Calculated properties

TPSS run on BaSrTiRuO6 in #99, 1 + 1 superlattice (remark: doubtful: it includes the strain energy of another functional's geometry) finished: ΔEf = -2.50 eV/atom